Computed values

compound  symmetry  theory  modulus of rigidity (G) [GPa]  Young's modulus [GPa]
Na2FeSc3O7 (sodium iron scandium oxide)  P6_3/mmc  r²SCAN+U  75  190